DFT results

Crystal  Space group  Functional  Result
CrLa2O6  C2/c  r2SCAN+U  energy of formation -3.0 eV per atom
Cs2N4ReY  Pmn2_1  r2SCAN  volume 23 Å³ per atom